We ran r²SCAN+U on FeMoNbO6 in P4_2nm and found that its average Bader volume of Fe is 9.4 Å3, its average Bader volume of Nb is 9.0 Å3, its average Bader volume of Mo is 9.4 Å3 and its average Bader volume of O is 12.5 Å3.
When PtSiZr4 in P4/mcc is calculated with r²SCAN, the average Bader volume of Zr is 18.3 Å3, the average Bader volume of Pt is 24.2 Å3 and the average Bader volume of Si is 22.3 Å3.
When AgPtSr2 in P4/mmm is calculated with r²SCAN, the average Bader volume of Sr is 19.4 Å3, the average Bader volume of Pt is 34.1 Å3 and the average Bader volume of Ag is 34.7 Å3.
When Ga2La3Ni4 in C2/m is calculated with r²SCAN, the average Bader volume of La is 23.1 Å3, the average Bader volume of Ni is 17.1 Å3 and the average Bader volume of Ga is 19.1 Å3.
When La2PPd4Si3 in P4mm is calculated with r²SCAN, the average Bader volume of La is 20.4 Å3, the average Bader volume of Pd is 18.6 Å3, the average Bader volume of Si is 15.5 Å3 and the average Bader volume of P is 19.4 Å3.
We ran r²SCAN on AgMg3Sr2 in R-3m and found that its average Bader volume of Sr is 23.6 Å3, its average Bader volume of Mg is 27.3 Å3 and its average Bader volume of Ag is 45.1 Å3.
When Al4Au2Y3 in C2/m is calculated with r²SCAN, the average Bader volume of Y is 16.0 Å3, the average Bader volume of Au is 34.4 Å3 and the average Bader volume of Al is 18.6 Å3.
We ran r²SCAN on LiSr3SbO6 in R-3c and found that its average Bader volume of Li is 3.5 Å3, its average Bader volume of Sr is 16.6 Å3, its average Bader volume of Sb is 8.7 Å3 and its average Bader volume of O is 15.5 Å3.
We ran r²SCAN on Ga3RhSc3 in C2/m and found that its average Bader volume of Sc is 12.3 Å3, its average Bader volume of Rh is 23.6 Å3 and its average Bader volume of Ga is 23.7 Å3.
We ran r²SCAN on Ca2Pt6GeP in Pmmn and found that its average Bader volume of Ca is 13.3 Å3, its average Bader volume of Pt is 22.6 Å3, its average Bader volume of Ge is 14.8 Å3 and its average Bader volume of P is 13.0 Å3.
When MgNiSn2 in Cmcm is calculated with r²SCAN, the average Bader volume of Mg is 7.4 Å3, the average Bader volume of Ni is 19.0 Å3 and the average Bader volume of Sn is 26.2 Å3.
We ran r²SCAN on Cu4Ga4Zr3 in Immm and found that its average Bader volume of Zr is 15.1 Å3, its average Bader volume of Cu is 14.5 Å3 and its average Bader volume of Ga is 17.6 Å3.
We ran r²SCAN on PRuSc in P-62m and found that its average Bader volume of Sc is 9.8 Å3, its average Bader volume of Ru is 17.4 Å3 and its average Bader volume of P is 17.4 Å3.
When Cr9(PO4)8 in P-1 is calculated with r²SCAN+U, the average Bader volume of Cr is 9.5 Å3, the average Bader volume of P is 2.8 Å3 and the average Bader volume of O is 14.8 Å3.
We ran r²SCAN on CuIr2La2Si3 in Amm2 and found that its average Bader volume of La is 20.9 Å3, its average Bader volume of Ir is 21.4 Å3, its average Bader volume of Cu is 17.9 Å3 and its average Bader volume of Si is 16.0 Å3.
We ran r²SCAN+U+rVV10 on Cl8CsH2Mo in P-1 and found that its average Bader volume of Cs is 36.0 Å3, its average Bader volume of Mo is 11.3 Å3, its average Bader volume of H is 3.6 Å3 and its average Bader volume of Cl is 30.0 Å3.